When Y3Pd20P6 (space group Fm-3m) is calculated with r2SCAN meta-GGA, the ρ(300 K) is 70.0 μΩ cm.

When thiospinel CuIr2S4 (space group #227) is calculated with r2SCAN meta-GGA, the ρ(300 K) is 140.0 μΩ cm.

We ran r2SCAN meta-GGA on Ti6Sn2As (space group #189) and found that its ρ(300 K) is 57.0 μΩ cm.

When Rh2Sb (space group #62) is calculated with PBEsol + SOC, the ρ(300 K) is 68.0 μΩ cm.

We ran r2SCAN meta-GGA on Heusler Cu2HfAl and found that its ρ(300 K) is 13.0 μΩ cm.

We ran r2SCAN meta-GGA on Y5GaSe4 (space group #87) and found that its ρ(300 K) is 28.0 μΩ cm.

We ran r2SCAN meta-GGA on Zr3Cu4Ge2 (space group #189) and found that its ρ(300 K) is 77.0 μΩ cm.

We ran PBEsol + SOC on L12 CuAu3 and found that its ρ(300 K) is 6.0 μΩ cm. In the lab, CuAu3 (Pm-3m) shows a resistivity of 3.7 μΩ cm (298 K, ordered, phonon part only).